Crystal; Symmetry; Case; Functional; Remark; Maximum zone-center phonon frequency (no LO-TO splitting) [1/cm]
InBN₂; #160; -; GGA-PBEsol; without LO-TO splitting; 1152
CdPSe₃; -; sheet, in-plane εxx = εyy = +2%; r²SCAN; "doubtful; without LO-TO splitting"; 469
Ga2BP3; Imm2; -; GGA-PBEsol; without LO-TO splitting; 695
TiSiC2; P63mc; -4.5% uniaxial strain along [1-100], other dimensions held; SevenNet-l3i5 (machine-learned potential); without LO-TO splitting; 792